Calculated properties

antipolar orthorhombic (Pbca) Hf0.5Zr0.5O2 with Al on 6.25% of the cation sites, Y on 6.25% of the cation sites and compensating vacancies on 3.12% of the O sites, stress-free, one quasi-random Hf14Zr14Al2Y2O62 cell by r2SCAN+rVV10 → effective coordination number of Y 6.3, mean bond length of Y 2.266 Å, effective coordination number of O 3.3, mean bond length of O 2.118 Å
NH adlayer on Al-terminated Al3Ta(110), 1.4 nm² cell by RPBE//rev-vdW-DF2 (remark: not checked against measurements; lies above a mixture of thinner and denser layers in rev-vdW-DF2) → mean formation energy per adsorbate (6.5 per nm², against NH3(g) and H2(g)) -0.17 eV
amorphous In2O3, In atom (bonded to 6 O; 2.70 Å from the defect) at interstitial H (charge +1; as a hydroxyl; nearest metals In at 2.5 Å, In at 2.5 Å, In at 2.6 Å, In at 2.7 Å and In at 2.8 Å) by r2SCAN meta-GGA (remark: such values missed their lab check, which had only other elements; a learned potential made the glass) → quadrupole coupling C_Q of ¹¹⁵In 211 MHz, field-gradient asymmetry η 0.08
Ge + Sn system (two neutral atoms in free space), lowest electronic state found, classical scattering by the repulsive part of the potential, by centre-of-mass energy by scalar-relativistic MP2 (remark: not checked against measurements) → momentum-transfer cross section (at 100 eV) 4.47 Å², momentum-transfer cross section (at 300 eV) 2.91 Å²
the gas-phase abstraction HfF4 + H → HfF3 + HF by ωB97X-D3(BJ) → Hirshfeld charge on the Hf in the first product 0.85 e, H-F distance (new bond in the second product) 0.93 Å, H-F Mayer bond order (new bond in the second product) 0.97
reaction Ru(C2H5)Cp(CO)2(g) + 16 N2O(g) → Ru(s) + 9 CO2(g) + 5 H2(g) + 16 N2(g) by rev-vdW-DF2 (remark: this method missed its lab check, putting depositions too far uphill) → electronic reaction energy -36.58 eV, reaction free energy with each gas at 1 bar (200 °C) -46.62 eV, reaction free energy with each gas at 1 bar (300 °C) -48.38 eV, reaction free energy with each gas at 1 bar (400 °C) -50.19 eV
amorphous Si3N4 slab terminated by NH2 (4.3 nm⁻²) and NH (4.3 nm⁻²), N atom (bonded to 2 H and N, and to Si of the surface; donating an H bond to N) of intact adsorbed N2H4, coverage 0.86 per nm² by HSE06 ΔSCF on r2SCAN+rVV10 geometries (remark: its lab check passed, but had no case like this; one small patch, and a learned potential made the glass; the surface is metastable, as it has a lower form) → core-level N 1s binding energy (from the vacuum level of the adsorbate-free surface, calibrated to one measured line) 404.99 eV, core-level N 1s binding-energy shift (relative to the substrate's own line) 3.92 eV
amorphous SiO2 (4.1 OH/nm²), etch step (*O)3Si(OH) + HF(g) + H2O(g) → (*O)3SiF + H2O(g) + H2O(g) (HF replacing OH, with H2O as the proton's relay), at a site where one Si atom starts bonded to O at 1.59, O at 1.61, O at 1.64, O at 1.65 Å, 1.45 nm² cell by RPBE//r2SCAN+rVV10 (remark: not checked against measurements; one patch of a glass that a learned potential made; one site of one small amorphous model; the surface is metastable, as it has a lower form) → co-adsorption energy of both molecules before reaction (negative if bound) -0.77 eV, reaction energy (from the separated reactants to the separated products) -0.33 eV, reaction energy (from the separated reactants to the adsorbed products, before desorption) 0.01 eV, desorption energy of both gaseous products -0.34 eV
gas-phase dissociative ionization e⁻ + nBu → C2H5⁺ + C2H4 + 2 e⁻, parent molecule: butyl radical by ωB97M-V//ωB97X-D3(BJ) (remark: not checked against measurements) → thermochemical threshold energy at 0 K 8.93 eV
the aqueous cleavage of the Si-C bond of Si(CH2SiH3)(OH)2-CH2SiH3 (a cluster model of SiC or SiCO) by water (helped by H2PO4⁻), 3 further explicit waters, etchant at 1 mol/L, dissociative path by r2SCAN-D4/SMD//B3LYP-D4 (remark: this method missed its lab check; the change with temperature is unreliable) → log10 of the Eyring rate per bond in s⁻¹ (80 °C, 1 mol/L of etchant) -8.6, log10 of the Eyring rate per bond in s⁻¹ (160 °C, 1 mol/L of etchant) -6.5
V + Cs system (two neutral atoms in free space), lowest electronic state found, head-on collision, by centre-of-mass energy by scalar-relativistic r2SCAN (remark: not checked against measurements) → distance of closest approach (at 300 eV) 0.873 Å, distance of closest approach (at 1000 eV) 0.616 Å, distance of closest approach (at 3000 eV) 0.4369 Å
decomposition of adsorbed CHCHCCHCHC to adsorbed CCHCHC and adsorbed C2H2 on the Co(0001) surface by RPBE//rev-vdW-DF2 → activation barrier from the adsorbed reactant 0.87 eV
gaseous ZnMe(SiMe3)⁺, doublet, cation of: methyl(trimethylsilyl)zinc by ωB97X-D3(BJ) → zero-point energy 3.990 eV
wurtzite GaN with Zn on 12.5% of the cation sites and Si on 12.5% of the cation sites, stress-free, one quasi-random Ga36Zn6Si6N48 cell by HSE06 on r2SCAN+rVV10 geometries (remark: this method missed its lab check) → theoretical band gap (counting any defect levels) 2.6 eV
CH3CH(CH3)NC(CH3)N/Cu(111) by rev-vdW-DF2 → shortest bond from adsorbate N to surface Cu 1.94 Å, longest C-C bond length within the adsorbate 1.53 Å, longest C-N bond length within the adsorbate 1.47 Å
am-InGaZnO4, Zn atom (bonded to 4 O at 1.89 to 2.07 Å), defect-free, quenched sample 3 by LAK on r2SCAN geometries (remark: such values missed their lab check; a learned potential made the glass) → quadrupole coupling C_Q of ⁶⁷Zn -24.7 MHz
O vacancy near the monoclinic-HfO2(001)/amorphous-SiO2 interface, 5.9 Å into the monoclinic HfO2 from interface 1, total charge +2, reaction: H in the O vacancy + H on a nearby anion → the vacancy + H2 by HSE06 + transition-state theory with a kT/h prefactor (remark: one path at one site in one model; the reactants have a lower arrangement; not checked against measurements) → log10 of the zero-point-corrected forward rate per second (at 125 °C) 1.8, log10 of the zero-point-corrected forward rate per second (at 400 °C) 6.6
loss of one H atom from adsorbed CH3NC(CH3)NCH2 to the Rh(111) surface, leaving CH3NC(CH3)NCH* and H* by RPBE//rev-vdW-DF2 (remark: not checked against measurements) → reaction energy (each species adsorbed separately) 0.04 eV
O-deficient, Mg-doped monoclinic HfO2 (P21/c), 3.12% of cation sites holding Mg and 1.56% of O sites empty for charge neutrality, clamped to the polar phase's (001) plane at -1% biaxial strain, in its own lowest orientation, one quasi-random Hf31MgO63 cell by DFT (PBEsol) (remark: not checked against measurements) → shortest edge of the pseudocubic cell 4.965 Å, middle edge of the pseudocubic cell 5.168 Å, longest edge of the pseudocubic cell 5.302 Å
2H-tungsten(IV) sulfide, substitutional silver impurity at the tungsten site by HSE06 hybrid DFT (remark: this charge state isn't settled) → distance from the Ag atom to its nearest neighbour, S (charge 0) 2.46 Å, displacement of the Ag atom from the lattice site (charge 0) 0.15 Å, distance from the Ag atom to its nearest neighbour, S (charge -1) 2.44 Å, displacement of the Ag atom from the lattice site (charge -1) 0.35 Å, distance from the Ag atom to its nearest neighbour, S (charge -2) 2.52 Å, displacement of the Ag atom from the lattice site (charge -2) 0.28 Å
the reaction MoOI2* → MoOI* + I* on Mo(110) precovered with 10.7 O per nm², 1.12 nm² cell by RPBE//rev-vdW-DF2 (remark: the layer rearranges into a higher form than its reference, and a lower one may exist; the layer has a lower arrangement that the search missed; the barrier may be too high, as the path starts above the reactants' lowest state; no saddle, and the path may rise further) → energy of the proposed path's top above the separately adsorbed products 2.50 eV
Ne + Ga system (two neutral atoms in free space), lowest electronic state found, relative to the separate atoms by scalar-relativistic CCSD(T) (remark: not checked against measurements) → interaction energy (0.15 Å apart) 10392.2 eV, interaction energy (0.2 Å apart) 5947.2 eV, interaction energy (0.25 Å apart) 3799.7 eV, interaction energy (0.3 Å apart) 2512.7 eV, interaction energy (0.35 Å apart) 1693.4 eV, interaction energy (0.4 Å apart) 1177.2 eV
Ru(PF3)2 adsorbed on Ru/Si-terminated CsCl-type RuSi(110) by rev-vdW-DF2 (remark: this method missed its lab check) → formation energy (against Ru(s), HF(g), PH3(g) and H2(g)) -4.48 eV
monoclinic Ta2Te3 in C2/m, r2SCAN structure, axes b < c < a by r2SCAN with spin–orbit coupling + Boltzmann transport with a constant mean free path (remark: the same calculation in r2SCAN missed its lab check; without dispersion, so weakly bound layers or chains may lie too far apart; so anisotropic that a polycrystal's value can lie far from the mean) → ordinary weak-field Hall coefficient at 295 K (negative if electron-like) (averaged over directions) -15.9 ×10⁻¹⁰ m³/C